With HSE06, we obtain for a Ge vacancy near the heterointerface of Si0.75Ge0.25 coherently grown on Si(001) (at a depth of 4.9 Å in the Si0.75Ge0.25 from interface 1, with 1 Ge + 3 Si as nearest neighbors) (remark: one site in one model) a net magnetic moment (spin only) in charge state -2 of 0.00 μB and a shortest Si–Si internuclear distance across the vacancy with defect charge q = -2 of 2.67 Å. With HSE06, we obtain for a Si dangling bond (backed by two Si and one O) with Sb in place of the Si near the interface of HfO2 on Si(001) (0.5 Å deep in Si, interface 1, top HfO2/Si(001) interface) (remark: one site in one model) a net magnetic moment (spin only) in charge state 0 of 0.00 μB, a nearest-neighbor distance of the Sb atom, to O, charge state 0 of 2.018 Å and an IAO charge on the antimony atom (q = 0) of 0.61 e. With HSE06, we obtain for substitutional defect Ge_S in an unsupported 2H-MoS2 sheet one monolayer thick (remark: such sites, shapes and spins missed their lab check) a net magnetic moment from spin at q = +1 of 1 μB, a d(Ge–Mo) to the nearest neighbour at q = +1 of 2.81 Å, a Bader net charge on germanium in charge state +1 of 0.47 e, a net magnetic moment from spin at q = 0 of 2 μB, a d(Ge–Mo) to the nearest neighbour at q = 0 of 2.79 Å and a Bader net charge on germanium in charge state 0 of 0.28 e. With HSE06, we obtain for S substitutional at the Se site of freestanding single-layer GaSe (remark: such sites, shapes and spins missed their lab check) a net magnetic moment from spin at q = +1 of 1 μB, a d(S–Ga) to the nearest neighbour at q = +1 of 2.34 Å, a Bader net charge on sulfur in charge state +1 of -0.91 e, a net magnetic moment from spin at q = 0 of 0.0 μB, a d(S–Ga) to the nearest neighbour at q = 0 of 2.35 Å and a Bader net charge on sulfur in charge state 0 of -0.93 e. With HSE06, we obtain for a Si dangling bond (two O neighbors and one Si neighbor) near the interface between SiO2 and Si0.75Ge0.25(110) pseudomorphically strained to Si (1.4 angstroms inside the SiO2 (amorphous) from interface 1) (remark: one site in one model) a net magnetic moment (spin only) in charge state -1 of 0.00 μB, a nearest-neighbor distance of the Si atom, to O, charge state -1 of 1.683 Å and an IAO charge on the silicon atom (q = -1) of 0.69 e. Calculations on a C3≡Si• dangling bond near the SiO2/4H-SiC polar-face interfaces, model 3 (0.7 Å deep in 4H-SiC, interface 1, Si-face (0001) 4H-SiC/SiO2) with HSE06 (remark: one site in one model) yield a net magnetic moment (spin only) in charge state +1 of 0.00 μB, a nearest-neighbor distance of the Si atom, to C, charge state +1 of 1.811 Å and an IAO charge on the silicon atom (q = +1) of 1.17 e. Calculations on Sb adatom on a freestanding 1T-phase HfS2 monolayer with HSE06 (remark: such sites, shapes and spins missed their lab check) yield a net magnetic moment from spin at q = -1 of 0.0 μB, a d(Sb–S) to the nearest neighbour at q = -1 of 2.42 Å, a height of the Sb atom above the outermost atomic plane (q = -1) of 1.35 Å and a Bader net charge on antimony in charge state -1 of 0.06 e. Calculations on V_Ge in free-standing phosphorene-like (puckered) monolayer GeSe with HSE06 (remark: such sites, shapes and spins missed their lab check) yield a net magnetic moment from spin at q = +2 of 0.0 μB, a net magnetic moment from spin at q = +1 of 1 μB, a net magnetic moment from spin at q = 0 of 0.0 μB, a net magnetic moment from spin at q = -1 of 1 μB and a net magnetic moment from spin at q = -2 of 0.0 μB. Calculations on near-interfacial nitrogen vacancy in the Al2O3/GaN(0001) system (GaN side of interface 2, the N-face (000-1) of GaN facing Al2O3, 3.5 Å in, 4 Ga neighbours) with HSE06 (remark: one site in one model) yield a net magnetic moment (spin only) in charge state +2 of 1 μB, a shortest Ga–Ga internuclear distance across the vacancy with defect charge q = +2 of 3.44 Å and a largest Hirshfeld atomic magnetic moment, on Ga, in charge state +2 of 0.17 μB. With HSE06, we obtain for isolated phosphorus adatom on an unsupported 2H-MoSe2 monolayer (remark: the same atoms are lower as another defect; such sites, shapes and spins missed their lab check) a net magnetic moment from spin at q = +1 of 2 μB, a d(P–Se) to the nearest neighbour at q = +1 of 2.23 Å, a height of the P atom above the outermost atomic plane (q = +1) of 2.15 Å, a Bader net charge on phosphorus in charge state +1 of 0.35 e, a net magnetic moment from spin at q = 0 of 1 μB and a d(P–Se) to the nearest neighbour at q = 0 of 2.17 Å. With HSE06, we obtain for free-standing 1T-PtS2 monolayer with Ag at the Pt site (remark: the spin is unsure; such sites, shapes and spins missed their lab check) a net magnetic moment from spin at q = -1 of 0.0 μB. Calculations on Fe_Ga with an additional H near the a-SiO2/a-InGaZnO4 interface, model 2 (4.1 angstroms inside the InGaZnO4 (amorphous) from interface 1) with HSE06 (remark: one site in one model) yield a net magnetic moment (spin only) in charge state +1 of 5 μB and a largest Hirshfeld atomic magnetic moment, on Fe, in charge state +1 of 4.18 μB. With r2SCAN+rVV10, we obtain for one H2 molecule on free-standing monolayer 1H-WS2 with one S vacancy in the upper face (dissociated and chemisorbed) (remark: one such state, which may not be the lowest) a total m_spin of 0.00 μB. Calculations on oxygen vacancy near the a-HfO2/a-InGaZn4O7 interface (site in the amorphous InGaZn4O7 film, 2.0 Å off interface 2, bonds to 1 gallium, 1 indium and 2 zinc) with HSE06 (remark: one site in one model) yield a net magnetic moment (spin only) in charge state 0 of 0.00 μB and a shortest Ga–Zn separation across the vacancy, charge state 0 of 2.40 Å. With HSE06, we obtain for O-deficient site (V_O) with added H close to the a-Al2O3/a-InGa3Zn2O8 interface (0.4 angstroms inside the Al2O3 (amorphous) from interface 2) (remark: one site in one model) a net magnetic moment (spin only) in charge state +1 of 0.00 μB, a nearest-neighbor distance of the H atom, to Al, charge state +1 of 1.606 Å and an IAO charge on the hydrogen atom (q = +1) of -0.21 e. Calculations on a single sulfur vacancy close to the hBN/1L MoS2 heterointerface (z = 1.5 Å into the ML MoS2 from interface 2, site with 3 Mo nearest neighbours) with HSE06+D3(BJ) (remark: one site in one model) yield a net magnetic moment (spin only) in charge state 0 of 0.00 μB and a shortest Mo–Mo internuclear distance across the vacancy with defect charge q = 0 of 3.07 Å.